| Crystal | System | Method | Remark | Result |
|---|---|---|---|---|
| Si | complex of Pt on a lattice site and interstitial Na, μ_tot(q = +1) = 0 μB, μ_tot(q = 0) = 1 μB | r²SCAN + one-dimensional multiphonon theory with HSE06 coupling | the spin is unsure; the carrier changes its orbital on the way; from an extrapolated curve; other routes probably dominate; such values missed their lab check badly, and real capture can be far faster | σn (direct multiphonon, 300 K, q = +1) 8.8e-19 cm² |
| GaN | interstitial Mo, total magnetic moment 2 μB for q = +4 and 3 μB for q = +3, metastable configuration at q = +4 | HSE06 + one-dimensional multiphonon theory | from an extrapolated curve; other routes probably dominate; such values missed their lab check badly, and real capture can be far faster | σn (direct multiphonon, 300 K, q = +4) 2.2e-24 cm²; σn (direct multiphonon, 450 K, q = +4) 6.6e-23 cm²; nonradiative electron capture coefficient at 300 K, direct multiphonon emission, for a center initially in charge state +4 5.7e-17 cm³/s; thermal activation energy of σn near 300 K, electron capture at q = +4 0.19 eV |